Calculated properties

r2SCAN+U gives ZnCrAs$_2$O$_7$ in P2$_1$/c, monoclinic a Cr quadrupolar coupling constant C$_Q$ (absolute value) of 11.7 MHz and a highest Cr NQR frequency of 6.45 MHz.

DFT-r2SCAN predicts that Zn$_7$Ga in Fm$\bar{3}$m, cubic has an average partial charge on zinc by Bader partitioning of 0.02 e and an average partial charge on gallium by Bader partitioning of -0.11 e.

DFT-r2SCAN predicts that CaCu$_2$Sb$_2$ in P4/nmm, tetragonal has an imaginary part of the interband dielectric function at 0.5 eV of 23, an imaginary part of the interband dielectric function at 0.75 eV of 15, an imaginary part of the interband dielectric function at 1 eV of 11, an imaginary part of the interband dielectric function at 1.25 eV of 6.1, an imaginary part of the interband dielectric function at 1.5 eV of 4.5 and an imaginary part of the interband dielectric function at 2 eV of 10.

DFT-r2SCAN predicts that La$_2$RuOsP$_2$O$_2$ in P$\bar{4}$m2, tetragonal has a shortest Os–P bond length of 2.33 Å, a shortest Ru–P bond length of 2.33 Å and a shortest La–O bond length of 2.37 Å.

DFT-r2SCAN gives Ca2MgIn in Fm-3m an unscreened plasma frequency of 4.66 eV, a √⟨v_F²⟩ of 7.41 ×10⁵ m/s and a figure of merit ρ$_{0λ}$ of 16.9 ×10⁻¹⁶ Ω m².

DFT-r2SCAN predicts that Ba7Au5 in C2/m has a DOS(E$_F$) of 0.64 per eV per atom.

DFT-r2SCAN predicts that K$_2$TiTeO$_6$ in R3, rhombohedral has a volume per atom of 14.7 Å³ per atom.

DFT-r2SCAN gives FrRb$_5$F$_6$ in C2/m, monoclinic an average partial charge on francium by Bader partitioning of 0.91 e, an average partial charge on rubidium by Bader partitioning of 0.88 e and an average partial charge on fluorine by Bader partitioning of -0.89 e.

DFT-r2SCAN predicts that Mo2Mn4Ga3C3 in C2/c has a local magnetic moment on Mo of 0.05 μ_B.

DFT-r2SCAN gives LaMgSn in P63/mmc a principal component of the electric field gradient at the lanthanum site of -4.45 ×10²¹ V/m², an asymmetry parameter of the electric field gradient at La of 0.00, a La quadrupolar coupling constant C$_Q$ (absolute value) of 22.2 MHz, a highest La NQR frequency of 4.75 MHz, a principal component of the electric field gradient at the magnesium site of 1.90 ×10²¹ V/m² and an asymmetry parameter of the electric field gradient at Mg of 0.00.

DFT-r2SCAN predicts that Cu$_2$TiGa in F$\bar{4}$3m, cubic has a DOS(E$_F$) of 0.51 per eV per atom.

DFT-r2SCAN predicts that W2MnB2 in P4/mbm has a B–B nearest-neighbor distance of 1.85 Å, a shortest Mn–B bond length of 2.33 Å and a shortest W–B bond length of 2.33 Å.